Simulation summary

[r²SCAN ΔSCF on r²SCAN+rVV10 geometries] hydroxyl-covered monoclinic HfO₂(1̄11) with OH densities of 2.3 nm⁻² (terminal) and 2.3 nm⁻² (bridging), C atom (bonded to 3 H and C; one of 2 alike) of intact adsorbed iPrOH, coverage 0.76 per nm² (remark: not checked against measurements): core-level C 1s binding-energy shift relative to C bonded to 3 H and C in gaseous iPrOH, a mean over 2 such atoms = -0.45 eV, initial-state part of the C 1s shift (relative to C bonded to 3 H and C in gaseous iPrOH, a mean over 2 such atoms) = 0.58 eV, final-state (screening) part of the C 1s shift (relative to C bonded to 3 H and C in gaseous iPrOH, a mean over 2 such atoms) = -1.03 eV
[HSE06 ΔSCF on r²SCAN+rVV10 geometries] α-cristobalite SiO₂(101) with 4.9 Q³ silanols/nm², C atom (in C8H19HfN2; bonded to 3 H and C; one of 4 alike) of the adsorbed product of the step O-Hf(NEt2)3* → O-Hf(NEt2)(NEtCHMe)* + HNEt2 (earlier: Hf(NEt2)4 binds at O-H and loses NEt2 as HNEt2), coverage 0.61 per nm² (remark: not checked against measurements; the product may have lower forms): core-level C 1s binding-energy shift (relative to C bonded to 3 H and C in gaseous Hf(NEt2)4) = -0.15 eV